DFT results

Ga2GeSe [I-42d]
functional: PBEsol
lowest optical phonon at the zone centre (negative if imaginary): 62.29 cm⁻¹

CsInBr$_{2}$ [C2/c]
functional: PET-OMAD-S (machine-learned potential)
lowest optical phonon at the zone centre (negative if imaginary): 24.99 cm⁻¹

Y$_{2}$ZrP$_{3}$ [I4/mmm]
functional: PET-OMat-S (machine-learned potential)
lowest optical phonon at the zone centre (negative if imaginary): 101.0 cm⁻¹

Cs$_{2}$SiH$_{6}$ [P$\bar{3}$m1]
functional: PBEsol
lowest optical phonon at the zone centre (negative if imaginary): 61.69 cm⁻¹

MnCo$_{4}$ [I4/m]
functional: MEAM (force field)
lowest optical phonon at the zone centre (negative if imaginary): 173.2 cm⁻¹

ZrTiAg [P4/nmm]
functional: PBEsol
lowest optical phonon at the zone centre (negative if imaginary): 92.23 cm⁻¹

PdCrO$_{4}$ [Cmmm]
functional: PBEsol
lowest optical phonon at the zone centre (negative if imaginary): 112.1 cm⁻¹

Hf3GaN [Cmcm]
functional: PET-OMAD-S (machine-learned potential)
lowest optical phonon at the zone centre (negative if imaginary): 78.36 cm⁻¹